Simulation summary

Compound  Space group  Method  Density ρ [g/cm³]  E_coh [eV atom⁻¹]
orthorhombic BeCsBN2  Pmc2_1  r2SCAN+rVV10  4.15  5.15